MoWO6 [#11], ion: H, by: interstitial, directions: 1
functional: r2SCAN+U (on a learned potential's structures, which DFT didn't relax again where its forces were small, with any size correction from that potential's own relaxations)
remark: here with no correction for the supercell's size
hydrogen interstitial migration energy along the most favorable pathway: 0.1 eV

langasite-type BNGS, ion: H, by: interstitial, directions: 1
functional: r2SCAN (on a learned potential's structures, which DFT didn't relax again where its forces were small, with any size correction from that potential's own relaxations)
hydrogen interstitial migration energy along the most favorable pathway: 0.37 eV

manganese molybdate [#63], ion: H, by: interstitial, directions: 1
functional: r2SCAN (on a learned potential's structures, which DFT didn't relax again where its forces were small, with any size correction from that potential's own relaxations)
hydrogen interstitial migration energy along the most favorable pathway: 0.12 eV

tetragonal tungsten disilicide, ion: H, by: interstitial, directions: 1
functional: r2SCAN (on a learned potential's structures, which DFT didn't relax again where its forces were small, with any size correction from that potential's own relaxations)
hydrogen interstitial migration energy along the most favorable pathway: 0.32 eV

spinel ZnIn2O4 [Fd-3m], ion: H, by: interstitial, directions: 1
functional: r2SCAN (on a learned potential's structures, which DFT didn't relax again where its forces were small, with any size correction from that potential's own relaxations)
hydrogen interstitial migration energy along the most favorable pathway: 0.48 eV

cubic disodium tungstate, ion: H, by: interstitial, directions: 1
functional: r2SCAN (on a learned potential's structures, which DFT didn't relax again where its forces were small, with any size correction from that potential's own relaxations)
hydrogen interstitial migration energy along the most favorable pathway: 0.2 eV

ramsdellite manganese dioxide, ion: H, by: interstitial, directions: 1
functional: r2SCAN+U (on a learned potential's structures, which DFT didn't relax again where its forces were small, with any size correction from that potential's own relaxations)
hydrogen interstitial migration energy along the most favorable pathway: 0.46 eV